Simulation summary

orthorhombic holmium erbium osmium boride HoErOsB₆ (311) in No. 55 | r2SCAN+rVV10 | work function: 4.1 eV
siliceous ferrierite (SiO₂) in No. 71 | r2SCAN+rVV10, with faces that a learned potential relaxed and DFT didn't | formation energy of a 5 nm nanoparticle from MLIP-relaxed slabs (no DFT relaxation): -2.760 eV per atom
tetragonal Cs₃(PF₆)Te in No. 127 | r2SCAN+rVV10 | magnetization M: 0.0 μ_B/atom
tetragonal potassium calcium arsenide KCaAs in No. 129 | DFT-r2SCAN | crystallographic density Dx: 2.56 g cm⁻³ | formation energy with respect to competing phases: -70 meV atom⁻¹ | atomization energy per atom: 2.97 eV per atom
rhombohedral TaNi intermetallic in No. 166, (01-18) facet | DFT-r2SCAN | specific surface energy: 2.8 J/m2
C15 HfW₂ | DFT-r2SCAN | Wulff-averaged surface energy: 3.27 J/m2 | particle flatness (Wulff model): 1 | elongation of the equilibrium morphology: 1 | ECS sphericity: 0.98 | E_f of a 5 nm nanoparticle: 0.291 eV per atom
trigonal GdBi₄CrGe₆Te₁₅ in No. 143 | r2SCAN+rVV10 | mean atomic volume: 30 Å^3/atom
trigonal Bi₂Zn₂Sb₄Te₄Se₃S₄ in No. 164 | r2SCAN+rVV10 | mean atomic volume: 28 Å^3/atom
monoclinic Ni₂Ge₂P in No. 11 | DFT-PBEsol | crystallographic density Dx: 6.82 g cm⁻³ | formation energy with respect to competing phases: 54 meV atom⁻¹ | DOS(EF): 0.31 per eV per atom
orthorhombic yttrium lead tin germanide YPbSnGe in No. 63 | DFT (LDA) | ΔHf: -0.5 eV per atom
tetragonal CaGdTl₂ intermetallic in No. 123 | DFT-r2SCAN | crystallographic density Dx: 8.97 g cm⁻³ | formation energy with respect to competing phases: 14 meV atom⁻¹ | DOS(EF): 0.47 per eV per atom
monoclinic OsIrSiP₇ (21-1) in No. 7 | DFT-r2SCAN (remark: may be polar) | specific surface energy: 1.4 J/m2
ScTi5C4N2 in P-3m1 | DFT-r2SCAN | crystallographic density Dx: 4.87 g cm⁻³ | DOS(EF): 0.155 per eV per atom
hexagonal CaAl₃ intermetallic in No. 194, (20-23) facet | DFT-r2SCAN | specific surface energy: 0.9 J/m2
orthorhombic lanthanum hafnium tantalum oxide LaHfTaO₆ in No. 33 | r2SCAN+rVV10 | G: 86 GPa | Young's modulus E: 221 GPa
cubic Y₃Ni₈ intermetallic in No. 229, hydrogen at an interstitial site (Hᵢ) | DFT-r2SCAN | binding energy of an extra hydrogen atom to the host lattice: 0.73 eV | volume change on inserting one H atom: -1.2 Å³ | total magnetic moment of the cell with one extra H atom relative to the pristine cell: -0.60 Bohr magnetons
orthorhombic indium tin iodide InSn₂I₅ in No. 63 | DFT-r2SCAN | calculated Eg: 1.2 eV
GaAlP2 in Pmc21 | DFT-HSE06 | mean atomic volume: 20 Å^3/atom
hexagonal BaZrGe₃O₉ (11-20) in No. 188 | DFT-r2SCAN | specific surface energy: 1.2 J/m2
Ni2GaSn in Pmn21, (010) surface | RPBE (remark: relaxed again to a volume 8% larger than its try's) | H adsorption energy (RPBE): -0.04 eV
tetragonal lead cadmium telluride Pb₄CdTe₅ in No. 87, hydrogen at an interstitial site (Hᵢ) | r2SCAN+rVV10 (remark: may include the filling of a band) | binding energy of an extra hydrogen atom to the host lattice: -1.07 eV
trigonal Rb₃Ti₈O₈N₄ in No. 164 | DFT-r2SCAN (remark: with most of the surface rearranged) | Wulff-averaged surface energy: 0.41 J/m2 | area fraction of the dominant facet family in the Wulff shape: 65 % | particle flatness (Wulff model): 4.07 | elongation of the equilibrium morphology: 1 | E_f of a 5 nm nanoparticle: -2.425 eV per atom
monoclinic aluminum tungsten oxide AlWO₅ in No. 15 | r2SCAN+U | crystallographic density Dx: 5.07 g cm⁻³ | formation energy with respect to competing phases: 207 meV atom⁻¹
LuAG (Lu₃Al₅O₁₂) | DFT-r2SCAN | crystallographic density Dx: 6.72 g cm⁻³ | formation energy with respect to competing phases: -22 meV atom⁻¹ | atomization energy per atom: 6.81 eV per atom [measured: density = 6.7 g/cm³ (garnet, synthetic, specific gravity)]
triclinic La₈RhTi₇Nb₇MoO₄₈ in No. 1 | r2SCANh | ΔHf: -3.3 eV per atom
monoclinic Nb₃Fe₃Al₂ intermetallic in No. 15 | DFT-r2SCAN | crystallographic density Dx: 7.10 g cm⁻³ | formation energy with respect to competing phases: 35 meV atom⁻¹ | atomization energy per atom: 5.28 eV per atom | DOS(EF): 0.80 per eV per atom
orthorhombic manganese oxide MnO₂ in No. 61 | DFT-HSE06 | calculated Eg: 2.2 eV [measured: MnO2 (β): band gap = 0.26 eV (thermal gap from intrinsic conduction, intrinsic conductivity vs temperature)]
ScZr4N4 in I4/m, interstitial He | DFT-r2SCAN | total magnetic moment of the cell with one extra He atom relative to the pristine cell: 0.00 Bohr magnetons
β-NaGaO₂, start: r²SCAN | G0W0 from r2SCAN | lowest direct r2SCAN+G0W0 bandgap: 5.79 eV | energy difference between the lowest direct and fundamental quasiparticle gaps (G₀W₀, r²SCAN starting point): 0.00 eV
cubic Pd₁₁Ge₂Te₂ in No. 227 | r2SCAN+rVV10 | magnetization M: 0.0 μ_B/atom
trigonal Y₅N₄F₂ in No. 164 | r2SCAN+rVV10 | crystallographic density Dx: 5.72 g cm⁻³ | formation energy with respect to competing phases: 0 meV atom⁻¹ | atomization energy per atom: 6.46 eV per atom | DOS(EF): 0.13 per eV per atom
ScMgHfNb2Al5 in R-3m | DFT-PBEsol | crystallographic density Dx: 5.42 g cm⁻³ | formation energy with respect to competing phases: 53 meV atom⁻¹ | DOS(EF): 0.48 per eV per atom